First-principles data

[r2SCAN] PbNa4Ge2S6 (space group No. 5): rms displacement at 298 K (Ge, a) = 0.097 Å, rms displacement at 298 K (Ge, b) = 0.097 Å, rms displacement at 298 K (Ge, c) = 0.096 Å, rms displacement at 298 K (S, a) = 0.114 Å, rms displacement at 298 K (S, b) = 0.115 Å, rms displacement at 298 K (S, c) = 0.118 Å
[r2SCAN] SnAl2Ca6 (space group No. 71): magnetic moment = 0.00 μB/atom
[r2SCAN] NbLi5O5 (space group No. 15): electron polaron mass = 2.1 m_e
[r²SCAN with HSE06 band edges] 3R-silver aluminate, substitutional Fe impurity at the Al site: transition level above valence band (+1/0) = 0.95 eV, transition level below conduction band (0/-1) = 0.06 eV
[r²SCAN + spin-orbit coupling] Ni15Fe2Ca2 (space group No. 166): magnetic anisotropy constant = 0.19 MJ/m³, magnetic anisotropy energy = 0.016 meV per magnetic atom, magnetic anisotropy field = 0.64 T, magnetic hardness parameter = 0.66, bound on the energy product = 108 kJ/m³
[r2SCAN] beryllium telluride (space group No. 216): largest Pockels coefficient = 0.09 pm/V, largest n3r = 1.62 pm/V, largest n3r over the permittivity along the field = 0.20 pm/V
[r²SCAN shifted to the HSE06 gap] URh2Li3S6 (space group No. 12): direct absorption at 589 nm = 4.2 per μm
[r²SCAN with HSE06 band edges] InBa2O3F (space group No. 129), substitutional Mg impurity at the In site, growth conditions most conducive to defect formation (remark: further charges may be stable): formation energy with Fermi level at valence band top (charge 0) = 0.82 eV
[r²SCAN with HSE06 band edges] Nb2P4O15 (space group P21), Ta on Nb's site, site 2a at 0.2 0 0.4, in the growth that favours it most (remark: further charges may be stable): formation energy with Fermi level at valence band top (charge 0) = 0.22 eV
[r²SCAN with HSE06 band edges] Mg3HgO4 (space group Cmmm), Hg on Mg's site, site 4f at 0.25 0.25 0.5, in equilibrium with the phases into which the crystal would decompose: formation energy with Fermi level in mid gap = 0.21 eV
[r²SCAN+rVV10] BaAuCmSe3 (space group No. 63), 197Au Mössbauer effect: quadrupole splitting (Au) = -1.05 mm/s, field gradient Vzz (Au) = -8.85 ×10²¹ V/m², field gradient's asymmetry (Au) = 0.86
[r²SCAN with HSE06 band edges] NbMg2LaN4 (space group No. 31), antisite Nb on the Mg sublattice: transition level above valence band (+3/+2) = 2.37 eV, transition level below conduction band (+3/+2) = 1.14 eV, transition level above valence band (+2/+1) = 2.53 eV, transition level below conduction band (+2/+1) = 0.98 eV, transition level above valence band (+1/0) = 2.97 eV, transition level below conduction band (+1/0) = 0.54 eV